Simulation summary

Calculations on an O atom (bonded to 4 In; 2.80 Å from the defect) at an O vacancy holding two H (charge +2; as one H on metal and a hydroxyl; the missing O was bonded to 1 In and 2 Ga; nearest metals Ga at 1.8 Å, Ga at 1.9 Å, In at 2.4 Å, Ga at 3.4 Å and In at 3.8 Å) in amorphous indium gallium oxide with an atomic In:Ga ratio of 1:1 with LAK on r2SCAN geometries (remark: such values missed their lab check; a learned potential made the glass) yield a nuclear quadrupole coupling constant C_Q of ¹⁷O of 1.94 MHz.
Calculations on an O atom (bonded to 2 Ga and 1 Zn; 3.67 Å from the defect) at an O vacancy (charge 0; the missing O was bonded to 3 Ga; nearest metals Ga at 1.5 Å, Ga at 1.6 Å, Ga at 2.2 Å, Ga at 3.4 Å and Ga at 3.7 Å) in amorphous gallium zinc oxide with an atomic Ga:Zn ratio of 5:1 with LAK on r2SCAN geometries (remark: such values missed their lab check; a learned potential made the glass) yield a nuclear quadrupole coupling constant C_Q of ¹⁷O of 5.58 MHz.
Calculations on an O atom (bonded to 2 In and 1 Ga at 1.84 to 2.14 Å) in InGaZnO<sub>4</sub> (amorphous, low density, 4.75 g/cm³) (melt-quench model no. 7, without defects) with r2SCAN with semicore states (remark: such values missed their lab check; a learned potential made the glass) yield a nuclear quadrupole coupling constant C_Q of ¹⁷O of 4.90 MHz.
With HSE06 on r2SCAN geometries, we obtain for an O atom (bonded to 3 In and 1 Zn; 3.63 Å from the defect) at interstitial H (charge -1; as H on metal; nearest metals Zn at 1.8 Å, In at 1.9 Å, Zn at 2.0 Å, Zn at 3.0 Å and In at 3.1 Å) in amorphous indium zinc oxide with an atomic In:Zn ratio of 1:1 (remark: such values missed their lab check; a learned potential made the glass; it may ionize in a larger cell; usually not the lowest form at this charge) a nuclear quadrupole coupling constant C_Q of ¹⁷O of 1.93 MHz.
Calculations on an O atom (bonded to 2 In and 1 Ga; 3.97 Å from the defect) at interstitial H (charge +1; as a hydroxyl; nearest metals In at 2.5 Å, Ga at 2.7 Å, In at 2.7 Å, In at 2.8 Å and In at 3.1 Å) in amorphous In-Ga-Zn-O (In:Ga:Zn = 2:1:1) with LAK on r2SCAN geometries (remark: such values missed their lab check; a learned potential made the glass) yield a nuclear quadrupole coupling constant C_Q of ¹⁷O of 4.71 MHz.
Calculations on an O atom (bonded to 3 Ga; 3.78 Å from the defect) at an O vacancy holding one H (charge -1; as H on metal; the missing O was bonded to 2 Ga and 1 Zn; nearest metals Ga at 1.9 Å, Zn at 1.9 Å, Ga at 2.4 Å, Zn at 3.2 Å and Ga at 3.3 Å) in amorphous gallium zinc oxide with an atomic Ga:Zn ratio of 1:1 with r²SCAN (remark: such values missed their lab check; a learned potential made the glass; metals trap two of the electrons, and in HSE06 such forms are almost never as stable as charge +1) yield a nuclear quadrupole coupling constant C_Q of ¹⁷O of 6.04 MHz and an EFG asymmetry parameter η of 0.46.
Calculations on an O atom (neighbours Ga at 1.81 Å (which has 4 O), Zn at 1.94 Å (5 O), Zn at 2.10 Å (4 O); 3.42 Å from the defect) at interstitial H (charge -1; as H on metal; nearest metals Zn at 1.8 Å, In at 1.9 Å, Zn at 2.8 Å, Ga at 3.0 Å and Zn at 3.2 Å) in amorphous In-Ga-Zn-O (In:Ga:Zn = 1:2:1) with HSE06 on r2SCAN geometries (remark: such values missed their lab check; a learned potential made the glass; usually not the lowest form at this charge; includes a lasting rearrangement of the glass; the sign means little, as η is near 1) yield a nuclear quadrupole coupling constant C_Q of ¹⁷O of 4.07 MHz and an EFG asymmetry parameter η of 0.93.
Calculations on an O atom (of a hydroxyl; neighbours In at 2.10 Å (which has 6 O), Zn at 2.15 Å (5 O), In at 2.38 Å (5 O); H at 1.003 Å; 1.0 Å from the defect) at an O vacancy holding two H (charge +2; as one H on metal and a hydroxyl; the missing O was bonded to 2 In and 2 Zn; nearest metals In at 2.2 Å, In at 2.6 Å, Zn at 2.7 Å, Zn at 3.0 Å and In at 3.8 Å) in amorphous In-Ga-Zn-O (In:Ga:Zn = 2:1:2) with HSE06 on r2SCAN geometries (remark: such values missed their lab check; a learned potential made the glass; the structure isn't a minimum in HSE06; the sign means little, as η is near 1) yield a nuclear quadrupole coupling constant C_Q of ¹⁷O of 4.36 MHz and an EFG asymmetry parameter η of 0.96.
With HSE06 on r2SCAN geometries, we obtain for an O atom (bonded to 2 Ga and 1 Zn; to 1 In, 1 Ga and 2 Zn without the defect; 3.48 Å from the defect) at an O vacancy (charge +2; the missing O was bonded to 1 In and 2 Ga; nearest metals Ga at 2.6 Å, In at 2.7 Å, Ga at 3.1 Å, Ga at 3.3 Å and Zn at 3.4 Å) in amorphous In-Ga-Zn-O (In:Ga:Zn = 1:4:1) (remark: such values missed their lab check; a learned potential made the glass; includes a lasting rearrangement of the glass) a nuclear quadrupole coupling constant C_Q of ¹⁷O of -5.77 MHz.
With LAK on r2SCAN geometries, we obtain for an O atom (bonded to 1 Ga and 3 Zn at 1.91 to 2.23 Å) in amorphous In-Ga-Zn-O (In:Ga:Zn = 1:3:2) (melt-quench model no. 5, without defects) (remark: such values missed their lab check; a learned potential made the glass; the sign means little, as η is near 1) a nuclear quadrupole coupling constant C_Q of ¹⁷O of -1.88 MHz.
With r²SCAN, we obtain for an O atom (bonded to 2 In and 1 Ga; 3.22 Å from the defect) at an O vacancy (charge 0; the missing O was bonded to 1 In, 1 Ga and 2 Zn; nearest metals In at 1.5 Å, Zn at 2.2 Å, Zn at 2.3 Å, Ga at 2.7 Å and Zn at 3.5 Å) in amorphous In-Ga-Zn-O (In:Ga:Zn = 1:1:2) (remark: such values missed their lab check; a learned potential made the glass) a nuclear quadrupole coupling constant C_Q of ¹⁷O of -4.35 MHz and an EFG asymmetry parameter η of 0.77.
With r²SCAN, we obtain for an O atom (bonded to 1 In and 2 Zn; 2.90 Å from the defect) at an O vacancy holding one H (charge +1; as H on metal; the missing O was bonded to 1 In, 1 Ga and 1 Zn; nearest metals Ga at 1.8 Å, Zn at 2.0 Å, In at 2.5 Å, Zn at 3.3 Å and In at 3.8 Å) in amorphous In-Ga-Zn-O (In:Ga:Zn = 5:1:6) (remark: such values missed their lab check; a learned potential made the glass) a nuclear quadrupole coupling constant C_Q of ¹⁷O of 3.29 MHz and an EFG asymmetry parameter η of 0.57.
With r²SCAN, we obtain for an O atom (bonded to 4 In; 3.90 Å from the defect) at an O vacancy holding two H (charge +2; as one H on metal and a hydroxyl; the missing O was bonded to 4 In; nearest metals In at 2.1 Å, In at 2.2 Å, In at 2.3 Å, In at 2.3 Å and In at 3.4 Å) in amorphous In-Ga-Zn-O (In:Ga:Zn = 10:1:1) (remark: such values missed their lab check; a learned potential made the glass; the sign means little, as η is near 1) a nuclear quadrupole coupling constant C_Q of ¹⁷O of 2.62 MHz and an EFG asymmetry parameter η of 0.94.
Calculations on an O atom (bonded to 1 In, 2 Ga and 1 Zn; 3.41 Å from the defect) at interstitial H (charge +1; as a hydroxyl; nearest metals Zn at 2.5 Å, Ga at 2.5 Å, In at 2.6 Å, In at 2.8 Å and In at 2.9 Å) in amorphous In-Ga-Zn-O (In:Ga:Zn = 3:1:2) with r²SCAN (remark: such values missed their lab check; a learned potential made the glass; the sign means little, as η is near 1) yield a nuclear quadrupole coupling constant C_Q of ¹⁷O of -2.70 MHz and an EFG asymmetry parameter η of 0.93.
Calculations on an O atom (bonded to 1 In, 2 Ga and 1 Zn; 2.99 Å from the defect) at an O vacancy holding one H (charge -1; as H on metal; the missing O was bonded to 1 Ga and 2 Zn; nearest metals Ga at 1.5 Å, Zn at 1.7 Å, Zn at 1.8 Å, Zn at 2.7 Å and Ga at 3.3 Å) in amorphous In-Ga-Zn-O (In:Ga:Zn = 1:3:6) with HSE06 on r2SCAN geometries (remark: such values missed their lab check; a learned potential made the glass; metals trap two of the electrons, and in HSE06 such forms are almost never as stable as charge +1) yield a nuclear quadrupole coupling constant C_Q of ¹⁷O of 3.82 MHz.
Calculations on an O atom (bonded to 3 In and 1 Ga; 2.47 Å from the defect) at an O vacancy holding one H (charge -1; as H on metal; the missing O was bonded to 2 In and 1 Ga; nearest metals In at 1.4 Å, In at 1.9 Å, Ga at 2.2 Å, In at 3.4 Å and In at 3.4 Å) in amorphous indium gallium oxide with an atomic In:Ga ratio of 2:1 with LAK on r2SCAN geometries (remark: such values missed their lab check; a learned potential made the glass; metals trap two of the electrons, and in HSE06 such forms are almost never as stable as charge +1; the sign means little, as η is near 1) yield a nuclear quadrupole coupling constant C_Q of ¹⁷O of 1.49 MHz.